crystal & case & functional & remark & ¹⁷O QCC (C_Q) [MHz] & quadrupole asymmetry parameter η \\
\hline
amorphous InGaZnO4 & O atom (bonded to 2 In, 1 Ga and 1 Zn; 3.89 Å from the defect) at interstitial H (charge -1; as a hydroxyl; nearest metals Ga at 2.5 Å, Zn at 2.7 Å, In at 3.0 Å, In at 3.2 Å and Zn at 3.6 Å) & r2SCAN meta-GGA & such values missed their lab check; a learned potential made the glass; metals trap two of the electrons, and in HSE06 such forms are almost never as stable as charge +1; includes a lasting rearrangement of the glass & -3.15 & 0.54 \\